Simulation summary

Nb6Ni7 (space group R-3m, #166)
functional: DFT (PBEsol)
formation energy: -0.25 eV/atom

YLuCu2C2 (space group Fmmm, #69)
functional: PET-OMat-S (machine-learned potential)
formation energy: -0.23 eV/atom

SnSi7C8 (space group Pmm2, #25)
functional: DFT (PBEsol)
remark: doubtful
mean electronic relative permittivity: 7.452
long-wavelength refractive index (mean over directions): 2.730

Sc6SiSe5, (010) thin film, around 12 Å thick, {110} surface in the parent cubic setting, substitutional Fe on the outermost Sc sites
functional: r2SCAN meta-GGA
net magnetic moment: 0.51 μB/atom